{"formula": "zinc-blende GaP", "sg": "F-43m", "case": "Bi on Ga's site", "xc": "r²SCAN", "distance from the Bi atom to its nearest neighbour, P (charge 0) [Å]": 2.66, "displacement of the Bi atom from the lattice site (charge 0) [Å]": 0.32}